Computed values

Compound	Space group	Method	Elastic constant C44 [GPa]	Elastic constant C55 [GPa]	Elastic constant C66 [GPa]	Elastic constant C15 [GPa]	Elastic constant C25 [GPa]	Elastic constant C35 [GPa]
C12H11Br2CuN3	No. 4	r²SCAN+rVV10	5.3	7.3	3.6	-0.7	-0.7	1.2